the (110) intermetallic NbPdGa surface (space group I4mm) (8.2 Å film) was studied in r2SCAN meta-GGA, where its work function Φ equals 4.26 eV.